* monoclinic CoV2O6 (cobalt metavanadate) [C2/m, No. 12], Mo-on-vanadium substitution (Mo_V), sublattice concentration 1/6: GGA-PBEsol (remark: doubtful: this method may have relaxed the cell to another structure than the given one) cell parameter a 9.840 angstrom, cell parameter along the b axis 3.289 angstrom, c 7.033 angstrom, mean dopant–neighbour distance over the 4 closest atoms 1.805 angstrom